Computed values

r2SCAN run on Mg3Y3Rh2Zn in P-62m, no. 189, (10-10) surface plane, 12.8 Å film finished: surface energy = 1.23 J m-2
HISS+SOC run on Ba2SeTe in P4/mmm, no. 123 finished: computed direct gap Eg,dir = 2.447 eV
r2SCAN run on Ba2AuAs in Immm, no. 71 finished: G_Hill = 22.55 GPa, isotropic Young's modulus in the Voigt–Reuss–Hill (VRH) scheme = 56.79 GPa, Poisson's ratio (Hill) = 0.259, speed of sound (longitudinal, polycrystalline) = 3.115 km s⁻¹, polycrystalline transverse sound velocity = 1.776 km s⁻¹, ΘD (elastic) = 185.6 K
PBEsol run on Mg3Rh2NiIn3 in P-62m, no. 189, (10-10) surface plane, 6.5 Å film finished: electron work function = 4.17 eV
r2SCAN run on BaCaCdSb2 in Cmc21, neutral Cd interstitial, 30-atom cell, from the pure elements finished: E_form = 1.23 eV
PBEsol run on Zr2TiAu in P4/mmm, no. 123, (110) surface plane, 4.4 Å film finished: surface energy = 1.67 J m-2
HSE06 run on Sr2MnFeO6 in P4/mmm, no. 123, neutral manganese on the iron site (Mn_Fe), 40-atom cell, from the pure elements (remark: doubtful: it includes the strain energy of another functional's geometry) finished: E_form = -0.87 eV
HISS run on La3Pd3Ag3Al5Ga in P2, far pair (remark: doubtful: it includes the strain energy of another functional's geometry) finished: pair interaction energy E_int (negative values indicate attraction) = -0.001 eV
LDA run on NaLiMn2Cl6 in R3, no. 146 (remark: doubtful) finished: hole effective mass (harmonic mean over directions) = 2.931 m_0
HISS run on Y3Mn2Ge7 in P2/m, no. 10, neutral vacant germanium site (Va_Ge) (site 2 of 4), 24-atom cell finished: electronic DOS in a window of about ±0.4 eV centered on the Fermi energy = 0.335 states/eV per atom, degree of spin polarisation around EF = -9.66 %, net spin magnetization integrated over the cell = 13.99 μB, largest single-site spin moment (m_max) = 3.676 μB
PBEsol run on NiAsS in P213, neutral S vacancy, 24-atom cell, from the pure elements finished: E_form = 2.10 eV
PET-MAD-S 1.6 (machine-learned potential) run on Ir3Ga2Al in P4/mmm, no. 123 finished: ΔHf = -0.64 eV atom⁻¹
HSE06 run on Ga3Al3SbP2As3 in Cm (remark: doubtful: it includes the strain energy of another functional's geometry) finished: alloy formation enthalpy from the R3m parent compounds GaAlPAs and GaAlSbAs = 2.630 meV/atom
HSE06 run on SrCa3Al4O10 in P1, no. 1 (remark: doubtful: the cell and its end members may not have kept one structure) finished: alloy formation enthalpy from the Ima2 parent compounds Ca2Al2O5 and Sr2Al2O5 = 3.304 meV/atom
vdW-DF-cx run on Ti3Nb in Amm2, no. 38 finished: computed energy band gap = 0.00 eV; vs expt.: Ti3Nb (phase not stated): band gap = 0 eV (a metal, no gap)
r2SCAN run on Ru2CoAg in P3m1, no. 156, (11-20) surface plane, 5.4 Å film (remark: doubtful) finished: electron work function = 4.37 eV
N12 run on TaFe2Ni9 in P4/mmm, neutral Fe vacancy, 48-atom cell finished: electronic DOS in a window of about ±0.4 eV centered on the Fermi energy = 0.846 states/eV per atom, degree of spin polarisation around EF = -40.39 %, net spin magnetization integrated over the cell = 32.23 μB, largest single-site spin moment (m_max) = 2.864 μB
r2SCAN+SOC run on SrMg4 in I4/m, no. 87, (110) surface plane, 10.2 Å film finished: electron work function = 3.75 eV
HSEsol run on CaLa2ThN4 in I4/mmm, no. 139, (100) surface plane, 12.8 Å film finished: computed direct gap Eg,dir = 1.629 eV
HSE06 run on Ga7P3As2Sb2 in Cm, no. 8 (remark: doubtful: it includes the strain energy of another functional's geometry) finished: ΔHf = -0.38 eV atom⁻¹
SOGGA11-X run on Pb3SnSe3Te in Amm2, neutral Pb-on-Sn antisite, 32-atom cell finished: computed maximum bandgap in the neighbourhood of the Fermi energy = 1.560 eV, computed electronic gap between occupied and empty levels = 1.560 eV
r2SCAN run on Ga4BNP4 in Cm, no. 8 finished: unit-cell edge length a = 11.71 Å, unit-cell edge length b = 3.608 Å, c lattice constant = 8.875 Å
r2SCAN run on Au3InSnBi in R3, no. 146, neutral bismuth interstitial (Bi_i), 24-atom cell (remark: doubtful: the cells may differ in a second way, such as a distortion that only some of them made, so their differences needn't come from the stated change) finished: electronic DOS in a window of about ±0.4 eV centered on the Fermi energy = 0.378 states/eV per atom
OFR2 run on Pt2Si3 in P63/mmc, no. 194, lead at the platinum position (Pb_Pt), 1 in 12 (remark: doubtful: it includes the strain energy of another functional's geometry) finished: substitution energy E_sub = 3.96 eV